Simulation summary

Task: estimate the mBEEF result for hexagonal ScZrAg$_4$Ga$_2$ (No. 187) (using the ScZrPd$_4$Ga$_2$ cell parameters).
Answer: average DOS within approximately ±0.2 eV of the Fermi level 0.411 states/eV per atom

Task: estimate the PBEsol result for tetragonal TaWGeSi$_3$ (No. 99) ((100) biaxial strain, ε = -1.6%).
Answer: average volume per atom 14 Å³ per atom

Task: estimate the MS-B86bl result for Y2TiAl9 (P-3m1).
Answer: formation enthalpy -0.4 eV atom⁻¹

Task: estimate the PET-MAD-S 1.6 (machine-learned potential) result for orthorhombic Ba$_2$Zn$_4$AlGaGe$_2$ (No. 38).
Answer: average volume per atom 22 Å³ per atom